At the ωB97M-V/C-PCM//B3LYP-D4 level, the cleavage of the Ti–O bond of the titanium silicate cluster model TiF3-OSi(OH)3 by HF2⁻ in water (3 added explicit waters, c(etchant) = 1 mol/L, via initial addition of the new group to the metal) (remark: this method missed its lab check; includes the metal's uptake of water; the metal may hold too few waters; forms with a further bridge, which can be much lower, were left out) shows a Gibbs energy of the reactant complex relative to the separated reactants (25 °C) of -72.7 kJ/mol, a Gibbs energy of the first transition state relative to the separated reactants (Ti-F forms and H transfer, 25 °C) of -34.5 kJ/mol, a Gibbs energy of the first intermediate relative to the separated reactants (with the bond whole and a new group other than water on the metal, 25 °C) of -86.9 kJ/mol, a Gibbs energy of the second transition state relative to the separated reactants (Ti-F forms, 25 °C) of -52.2 kJ/mol, a Gibbs energy of the second intermediate relative to the separated reactants (with the bond whole and a new group other than water on the metal, 25 °C) of -79.1 kJ/mol and a Gibbs energy of the third intermediate relative to the separated reactants (with the bond whole and a new group other than water on the metal, 25 °C) of -105.5 kJ/mol.
According to PBE0-D3(BJ)/SMD//B3LYP-D4, the aqueous cleavage of the Si-H bond of Si(OSiH3)2(SiH3)-H (a cluster model of silicon's native oxide) by NH2O⁻ (3 further explicit waters, etchant at 1 mol/L, associative path) (remark: this method missed its lab check) has a Gibbs energy of the reactant complex relative to the separated reactants (25 °C) of 34.5 kJ/mol, a Gibbs energy of the intermediate relative to the separated reactants (adduct, 25 °C) of -12.3 kJ/mol, a Gibbs energy of the second transition state relative to the separated reactants (Si-H breaks and H transfer, 25 °C) of 34.9 kJ/mol and a Gibbs energy of the product complex relative to the separated reactants (25 °C) of -79.9 kJ/mol.
According to ωB97M-V/C-PCM//B3LYP-D4, InF2(H2O)–NHIn(OH)2(H2O) + H2O (aqueous In–N cleavage, InN cluster model) (hydrolysis in pure water, 3 additional explicit water molecules) (remark: this method missed its lab check; includes the metal's uptake of water; the metal may hold too few waters; forms with a further bridge, which can be much lower, were left out) has a Gibbs energy of the reactant complex relative to the separated reactants (25 °C) of -79.6 kJ/mol, a Gibbs energy of the transition state relative to the separated reactants (In-N breaks and H transfer, 25 °C) of -9.0 kJ/mol and a Gibbs energy of the product complex relative to the separated reactants (25 °C) of -91.7 kJ/mol.
According to r²SCAN-D4/SMD//B3LYP-D4, the reaction in water in which H2O2, acting with HCl, oxidizes the Si–Ge bond of SiH(GeH3)2-GeH3 (a molecular model of SiGe) (3 more explicit waters, c(etchant) = 1 mol/L, etchant preassembled, oxidation in one step) (remark: this method missed its lab check) has a Gibbs energy of the reactant complex relative to the separated reactants (25 °C) of 26.1 kJ/mol, a Gibbs energy of the transition state relative to the separated reactants (Si-O forms, Ge-O forms, Si-Ge breaks, O-O breaks and 2 H transfers, 25 °C) of 108.4 kJ/mol and a Gibbs energy of the product complex relative to the separated reactants (25 °C) of -384.4 kJ/mol.
According to ωB97M-V/SMD//B3LYP-D4, the scission of the Si-N bond of Si(OH)3-NHSiH3 (a Si3N4 model cluster) by HF2⁻ in aqueous solution (2 additional explicit water molecules, 1 M etchant, associative mechanism) (remark: this method missed its lab check) has a Gibbs energy of the reactant complex relative to the separated reactants (25 °C) of 5.3 kJ/mol, a Gibbs energy of the first transition state relative to the separated reactants (Si-F forms, 25 °C) of 41.0 kJ/mol, a Gibbs energy of the first intermediate relative to the separated reactants (adduct, 25 °C) of 23.2 kJ/mol, a Gibbs energy of the second transition state relative to the separated reactants (2 H transfers, 25 °C) of 54.4 kJ/mol, a Gibbs energy of the second intermediate relative to the separated reactants (adduct, 25 °C) of 5.0 kJ/mol and a Gibbs energy of the third transition state relative to the separated reactants (Si-N breaks, 25 °C) of 9.3 kJ/mol.
At the PBE0-D3(BJ)/SMD//B3LYP-D4 level, Si-Si bond cleavage in Si(SiH3)F2-SiH3 (a cluster model of silicon) by F⁻ in aqueous solution (no added explicit water, 1 mol L⁻¹ etchant, associative reaction path) (remark: this method missed its lab check; with so few waters the separated reactants lie too high, so the etchant seems too reactive) shows a Gibbs energy of the reactant complex relative to the separated reactants (25 °C) of 16.8 kJ/mol, a Gibbs energy of the intermediate relative to the separated reactants (adduct, 25 °C) of -87.6 kJ/mol and a Gibbs energy of the product complex relative to the separated reactants (25 °C) of -19.9 kJ/mol.
At the ωB97M-V/C-PCM//B3LYP-D4 level, Si–O bond cleavage in Si(OH)2F-OSi(OH)3 (a cluster model of SiO2) by HF in aqueous solution (6 additional explicit water molecules, 1 M etchant, associative mechanism) (remark: this method missed its lab check) shows a Gibbs energy of the reactant complex relative to the separated reactants (25 °C) of 7.2 kJ/mol, a Gibbs energy of the first transition state relative to the separated reactants (Si-F forms, 25 °C) of 40.9 kJ/mol, a Gibbs energy of the first intermediate relative to the separated reactants (adduct, 25 °C) of 15.5 kJ/mol, a Gibbs energy of the second transition state relative to the separated reactants (H transfer, 25 °C) of 34.3 kJ/mol, a Gibbs energy of the second intermediate relative to the separated reactants (adduct, 25 °C) of 30.6 kJ/mol and a Gibbs energy of the third transition state relative to the separated reactants (Si-O breaks, 25 °C) of 29.1 kJ/mol.
At the ωB97M-V/C-PCM//B3LYP-D4 level, the oxidation of the In–N bond in the InN cluster model InCl2(H2O)-NH2 by H2O2 in aqueous solution (3 more waters included explicitly, 1 mol dm⁻³ etchant, oxidation proceeds stepwise) (remark: this method missed its lab check; includes the metal's uptake of water; the metal may hold too few waters) shows a Gibbs energy of the reactant complex relative to the separated reactants (25 °C) of -21.6 kJ/mol and a Gibbs energy of the first transition state relative to the separated reactants (In-O forms and H transfer, 25 °C) of 17.9 kJ/mol.
At the LC-ωPBE-D3(BJ)/SMD//B3LYP-D4 level, the Ge–H oxidation reaction between the germanium model cluster Ge(GeH3)3-H and H2SO5 in water (3 more explicit waters, c(etchant) = 1 mol/L, etchant preassembled, oxidation in one step) (remark: this method missed its lab check) shows a Gibbs energy of the reactant complex relative to the separated reactants (25 °C) of 24.4 kJ/mol, a Gibbs energy of the transition state relative to the separated reactants (Ge-O forms, H-O forms, Ge-H breaks and O-O breaks, 25 °C) of 126.0 kJ/mol and a Gibbs energy of the product complex relative to the separated reactants (25 °C) of -375.2 kJ/mol.
At the ωB97M-V/C-PCM//B3LYP-D4 level, the aqueous oxidation of the Si-Si bond of Si(NH2)3-SiH3 (a cluster model of silicon-rich nitride) by peracetic acid (3 further explicit waters, etchant at 1 mol/L, multistep oxidation) (remark: this method missed its lab check) shows a Gibbs energy of the reactant complex relative to the separated reactants (25 °C) of 32.1 kJ/mol, a Gibbs energy of the first transition state relative to the separated reactants (Si-O forms, 25 °C) of 46.2 kJ/mol, a Gibbs energy of the intermediate relative to the separated reactants (adduct, 25 °C) of -8.5 kJ/mol, a Gibbs energy of the second transition state relative to the separated reactants (2 Si-O bonds form, Si-Si breaks and O-O breaks, 25 °C) of 13.4 kJ/mol and a Gibbs energy of the product complex relative to the separated reactants (25 °C) of -588.3 kJ/mol.
At the r²SCAN-D4/SMD//B3LYP-D4 level, Sn-O bond breaking by acid hydrolysis (H3O⁺, aqueous) in the Sn(OH)3-OSn(OH)3 cluster model of SnO2 (3 extra explicit H2O, [etchant] = 1 M, hydrolysis pathway) (remark: this method missed its lab check; includes the metal's uptake of water; the metal may hold too few waters; forms with a further bridge, which can be much lower, were left out) shows a Gibbs energy of the reactant complex relative to the separated reactants (25 °C) of -99.0 kJ/mol and a Gibbs energy of the transition state relative to the separated reactants (Sn-O breaks, 25 °C) of -54.4 kJ/mol.
According to ωB97M-V/C-PCM//B3LYP-D4, breaking of the In–O bond in the In2O3 model compound In(OH)2(H2O)-OIn(OH)2(H2O) by ethanoic acid under aqueous conditions (3 added explicit waters, c(etchant) = 1 mol/L, via initial addition of the new group to the metal) (remark: this method missed its lab check; includes the metal's uptake of water; the metal may hold too few waters; forms with a further bridge, which can be much lower, were left out) has a Gibbs energy of the reactant complex relative to the separated reactants (25 °C) of -84.8 kJ/mol, a Gibbs energy of the first transition state relative to the separated reactants (In-O forms, 25 °C) of -68.9 kJ/mol, a Gibbs energy of the first intermediate relative to the separated reactants (with the bond whole and a new group other than water on the metal, 25 °C) of -111.1 kJ/mol, a Gibbs energy of the second transition state relative to the separated reactants (In-O forms, 25 °C) of -99.2 kJ/mol, a Gibbs energy of the second intermediate relative to the separated reactants (with the bond whole and a new group other than water on the metal, 25 °C) of -124.1 kJ/mol and a Gibbs energy of the third transition state relative to the separated reactants (In-O breaks, 25 °C) of -84.8 kJ/mol.
According to ωB97M-V/C-PCM//B3LYP-D4, the aqueous cleavage of the Sn-O bond of Sn(OH)3-OIn(OH)2(H2O) (a cluster model of an oxide of In, Ga, Zn or Sn, such as IGZO or ITO) by H2O2 (keeping its O-O bond) (3 added explicit waters, c(etchant) = 1 mol/L, via initial addition of the new group to the metal) (remark: this method missed its lab check; includes the metal's uptake of water; the metal may hold too few waters; forms with a further bridge, which can be much lower, were left out) has a Gibbs energy of the reactant complex relative to the separated reactants (25 °C) of -100.8 kJ/mol, a Gibbs energy of the first transition state relative to the separated reactants (Sn-O forms and H transfer, 25 °C) of -89.2 kJ/mol, a Gibbs energy of the intermediate relative to the separated reactants (with the bond whole and a new group other than water on the metal, 25 °C) of -111.2 kJ/mol, a Gibbs energy of the second transition state relative to the separated reactants (Sn-O breaks, 25 °C) of -57.4 kJ/mol and a Gibbs energy of the product complex relative to the separated reactants (25 °C) of -73.0 kJ/mol.
According to LC-ωPBE-D3(BJ)/SMD//B3LYP-D4, the aqueous cleavage of the Si-C bond of SiF3-CH2SiH3 (a cluster model of SiC or SiCO) by HF with H3O⁺ (explicit solvation by 3 extra waters, 1 molar etchant in preassociated form, associative channel) (remark: this method missed its lab check) has a Gibbs energy of the reactant complex relative to the separated reactants (25 °C) of 30.1 kJ/mol, a Gibbs energy of the first transition state relative to the separated reactants (Si-F forms and H transfer, 25 °C) of 52.1 kJ/mol, a Gibbs energy of the intermediate relative to the separated reactants (adduct, 25 °C) of 43.5 kJ/mol, a Gibbs energy of the second transition state relative to the separated reactants (Si-C breaks and H transfer, 25 °C) of 153.6 kJ/mol and a Gibbs energy of the product complex relative to the separated reactants (25 °C) of -33.3 kJ/mol.
According to PBE0-D3(BJ)/SMD//B3LYP-D4, Si-O scission by H3PO4(aq) in SiF3-OZr(OH)3 (Zr silicate cluster) (3 additional explicit water molecules, 1 M etchant, associative mechanism) (remark: this method missed its lab check; includes the metal's uptake of water; the metal may hold too few waters; forms with a further bridge, which can be much lower, were left out) has a Gibbs energy of the reactant complex relative to the separated reactants (25 °C) of -42.9 kJ/mol, a Gibbs energy of the first transition state relative to the separated reactants (Si-O forms, 25 °C) of -5.4 kJ/mol, a Gibbs energy of the first intermediate relative to the separated reactants (adduct, 25 °C) of -44.4 kJ/mol, a Gibbs energy of the second transition state relative to the separated reactants (2 H transfers, 25 °C) of -7.6 kJ/mol, a Gibbs energy of the second intermediate relative to the separated reactants (adduct, 25 °C) of -18.7 kJ/mol and a Gibbs energy of the product complex relative to the separated reactants (25 °C) of 8.0 kJ/mol.
At the PBE0-D3(BJ)/SMD//B3LYP-D4 level, the aqueous cleavage of the Ti-O bond of Ti(OH)3-OSi(OH)3 (a cluster model of a silicate of Ti) by HF2⁻ (3 further explicit waters, etchant at 1 mol/L, a path on which the metal first binds the new group) (remark: this method missed its lab check; includes the metal's uptake of water; the metal may hold too few waters; forms with a further bridge, which can be much lower, were left out) shows a Gibbs energy of the reactant complex relative to the separated reactants (25 °C) of -3.2 kJ/mol, a Gibbs energy of the first intermediate relative to the separated reactants (with the bond whole and a new group other than water on the metal, 25 °C) of -23.8 kJ/mol, a Gibbs energy of the second transition state relative to the separated reactants (Ti-F forms, 25 °C) of -14.8 kJ/mol and a Gibbs energy of the third transition state relative to the separated reactants (H transfer, 25 °C) of -31.8 kJ/mol.